Compound; System; Theory; Remark; Result
6-atom Pd cluster on single-layer hexagonal BN; lowest flat-lying form; r2SCAN+rVV10; the flat form may be barely stable, or a saddle; "minimum Pd-Pd interatomic distance in the cluster 2.56 Å; shortest distance to a surface B atom 2.32 Å; sum of the Bader charges of the cluster atoms 0.09 e; cluster net spin magnetic moment from Hirshfeld analysis 1.8 μ_B; cluster–substrate binding energy excluding the relaxation of the detached cluster (positive = bound) 2.60 eV"
β-Si3N4(0001) slab terminated by 6.0 NH2 and 6.0 NH per square nanometer of surface; reacted HBr (split into Br (with no bond to the surface) and H (on N)), coverage 0.67 per nm²; r2SCAN on r2SCAN+rVV10 geometries; other products may be lower; adsorbate-induced vacuum level shift relative to the adsorbate-free surface 1.27 eV
D022 VNi3; averaged over orientations, single crystal with fully diffuse surfaces; RPBE + a Boltzmann size-effect model; "not checked against measurements; its bulk resistivity comes from a calculation that missed its lab check"; "295 K resistivity of a 5 nm-thick film 28.0 micro-ohm cm; 295 K resistivity of a 10 nm-thick film 21.9 micro-ohm cm; 295 K resistivity of a 20 nm-thick film 18.7 micro-ohm cm; 295 K resistivity of a 50 nm-thick film 16.8 micro-ohm cm"
the reaction CHNH* → CH* + NH* on Al-terminated Al3Ta(110); -; optB88-vdW//rev-vdW-DF2; the same calculation in rev-vdW-DF2 missed its lab check; activation barrier relative to the adsorbed reactant 0.81 eV